| Compound | Case | Method | Remark | Result |
|---|---|---|---|---|
| gaseous As(SiH3)⁺ | rearranged, cation of: (silyl)arsenic | ωB97M-V//ωB97X-D3(BJ) | - | multiplicity of the most stable spin state 2 |
| gaseous WCl5(SMe2)⁻ | anion of: pentachloro(dimethyl sulfide)tungsten | ωB97M-V//ωB97X-D3(BJ) | - | multiplicity of the most stable spin state 3 |
| gaseous Mo(NtBu)Cl⁺ | cation of: (tert-butylimido)chloromolybdenum | ωB97M-V//ωB97X-D3(BJ) | - | multiplicity of the most stable spin state 3 |
| gaseous Fe(allyl)2 | name: bis(allyl)iron | ωB97M-V//ωB97X-D3(BJ) | - | multiplicity of the most stable spin state 3 |
| gaseous RhO(acac) | acac: acetylacetonate | ωB97M-V//ωB97X-D3(BJ) | - | lowest-energy spin multiplicity 3 |
| gaseous Ni(OH)⁺ | cation of: hydroxonickel | ωB97M-V//ωB97X-D3(BJ) | - | multiplicity of the most stable spin state 3 |
| gaseous MoCl3Br2⁺ | cation of: dibromotrichloromolybdenum | ωB97M-V//ωB97X-D3(BJ) | a ground state's spin is unsure | multiplicity of the most stable spin state 1 |
| gaseous C6F5⁻ | anion of: pentafluorophenyl radical | ωB97M-V//ωB97X-D3(BJ) | - | multiplicity of the most stable spin state 1 |
| gaseous NiCpF⁻ | anion of: (cyclopentadienyl)fluoronickel | ωB97M-V//ωB97X-D3(BJ) | - | multiplicity of the most stable spin state 2 |
| gaseous Si(NCO) | name: (isocyanato)silicon | ωB97M-V//ωB97X-D3(BJ) | - | multiplicity of the most stable spin state 2 |
| gaseous CrO2⁺ | cation of: chromium dioxide | ωB97M-V//ωB97X-D3(BJ) | - | multiplicity of the most stable spin state 2 |
| gaseous V(iPr)4 | - | ωB97M-V//PBE0-D3(BJ) | - | multiplicity (2S + 1) of the ground state 2 |
| gaseous GaH(NH2)⁺ | cation of: amidohydridogallium | ωB97M-V//ωB97X-D3(BJ) | - | multiplicity of the most stable spin state 1 |
| gaseous Ru(Me-amd)(CO)⁺ | cation of: carbonyl(N,N'-dimethylacetamidinato)ruthenium | ωB97M-V//ωB97X-D3(BJ) | - | multiplicity of the most stable spin state 3 |
| gaseous Rh(SiH3)(CO)4 | name: tetracarbonyl(silyl)rhodium | ωB97M-V//ωB97X-D3(BJ) | - | multiplicity of the most stable spin state 1 |
| gaseous Cu(tfac)2 | tfac: trifluoroacetylacetonato | ωB97M-V//PBE0-D3(BJ) | - | multiplicity (2S + 1) of the ground state 2 |